HfI8Zr3 (space group R3m, No. 160) by r²SCAN+D3(BJ) (remark: without LO-TO splitting) -> top optical phonon 227 cm-1
rutile GeO2, +1% [110] uniaxial strain by LDA -> energy relative to the unstrained cell 1.264 meV/atom, uniaxial stress, positive in tension 4.370 GPa
MoNV (space group P4/nmm, No. 129) by r²SCAN -> volume 11.0 Å³/atom
Nb2O9Pb3Sr (space group P-3m1, No. 164) by AM05 -> volume 15.8 Å³/atom
TaNb2Hg6In3 (space group Cmmm), on the lattice of TaNb2Au6In3 by r²SCAN -> mean distance to the nearest neighbour 2.898 Å, mean distance from the Hg site to its 12 nearest neighbours 2.972 Å
NiSiY (space group P4/nmm, No. 129) by r²SCAN+rVV10 -> density of states within about 0.2 eV of the Fermi level 0.817 states/eV per atom
Ca2InMoN (space group P4/mmm, No. 123) by r²SCAN (remark: doubtful) -> largest spin moment on one atom 1.110 μB
GeMg2O4 (space group Imma, No. 74), +1% [001] uniaxial strain by GAM -> energy relative to the unstrained cell 0.405 meV/atom, uniaxial stress, positive in tension 1.553 GPa
BaRb2Se4Th (space group P2/m, No. 10) by TASK -> mean electron mass 1.36 m_e
B2NP (space group R3m, No. 160), biaxial ε_∥ = +3%, (10-10) plane by HSE06 -> computed band gap 0.74 eV
Au2S4SiZn (space group Pmn2_1, No. 31) by r²SCAN -> volume 21.2 Å³/atom
Cd3HgSe4Sn4 (space group P3m1, No. 156) by r²SCAN (remark: doubtful: this method may have relaxed the cell to another structure than the given one) -> energy of formation -0.23 eV/atom
PtS3Se3Sn2 (space group P3m1, No. 156), under an applied pressure of 2 GPa by optB88-vdW -> volume 22.5 Å³/atom
Hg5S2SeTe2 (space group R3m, No. 160) by PBEsol -> lowest optical phonon at the zone centre (negative if imaginary) 16.00 cm⁻¹
S2Te4Ti3 (space group P3m1, No. 156), under an applied pressure of 4 GPa by rVV10 -> lowest optical phonon at the zone centre (negative if imaginary) 30.45 cm⁻¹
AlInSb2 (space group P3m1, No. 156) by r²SCAN -> highest zone-centre vibration of the computed cell 308.0 cm⁻¹
HfLi2Na2O4 (space group C2/m, No. 12) by PBEsol -> lowest optical phonon at the zone centre (negative if imaginary) 135.5 cm⁻¹, mean electronic relative permittivity 3.248, long-wavelength refractive index (mean over directions) 1.802
AgIn2AsS2 (space group I-4m2), at 1 GPa by PBEsol -> lowest optical phonon at the zone centre (negative if imaginary) 34.72 cm⁻¹
Ca2PdIn (space group P4/mmm) by r²SCAN -> volume 24.8 Å³/atom
Al3CuFe2 (space group P4/mmm, No. 123), -1.5% [110] uniaxial strain by PBEsol (remark: without LO-TO splitting) -> top optical phonon 370 cm-1
Ag2F6Sn (space group P-31m, No. 162) by PBEsol -> mean electron mass 0.45 m_e
AlNbRu2 (space group Fm-3m, No. 225), +1.6% strain along [001], no Poisson relaxation by HSE06 (remark: doubtful) -> computed smallest direct gap 0.532 eV
In6NP3Sb2 (space group P3m1, No. 156) by r²SCAN -> density 5.355 g/cm³, mean distance to the nearest neighbour 2.506 Å, lattice constant a 4.213 Å, lattice constant c 20.96 Å, mean distance from the N site to its 4 nearest neighbours 2.398 Å
Hg2Mg3S3Te2 (space group R3m) by MACE-MPA-0 (machine-learned potential) -> elastic constant C44 11.86 GPa, Poisson's ratio (Hill average) 0.352, longitudinal speed of sound in a polycrystal 3.551 km/s, transverse speed of sound in a polycrystal 1.699 km/s, elastic Debye temperature 185.1 K
AlH5K2 (space group P4/mmm, No. 123) by r²SCANh -> volume 15.3 Å³/atom
BaFeO3 (space group Pm-3m, No. 221), biaxial ε_∥ = -0.75%, (001) plane by BEEF-vdW -> density of states within about 0.2 eV of the Fermi level 0.242 states/eV per atom, spin polarisation near the Fermi level -14.11 %, largest spin moment on one atom 2.947 μB, energy relative to the unstrained cell 1.066 meV/atom, mean in-plane stress, positive in tension -1.739 GPa
AgInTe2 (space group I-42d, No. 122), biaxial ε_∥ = -1.6%, (100) plane by TASK -> computed band gap 1.08 eV; vs expt.: unstrained AgInTe2 (chalcopyrite, I-42d): band gap 0.97 eV (300 K)
AlBeGaSe4 (space group I-4, No. 82), biaxial ε_∥ = -0.8%, (001) plane by r²SCAN -> lowest optical phonon at the zone centre (negative if imaginary) 97.37 cm⁻¹
CuIO2Sr2 (space group R-3m, No. 166) by PBEsol -> long-wavelength refractive index (mean over directions) 2.054, birefringence (extraordinary less ordinary index) -0.055
SnCdS2 (space group C2) by optB88-vdW -> mean electron mass 0.31 m_e
CdCl2H2O2Zn (space group P3m1, No. 156) by LDA (remark: doubtful: it includes the strain energy of another functional's geometry) -> energy of formation -1.33 eV/atom
AlAsB5P5 (space group Pm, No. 6), -1% [010] uniaxial strain by rMS-RPBEl -> volume 13.4 Å³/atom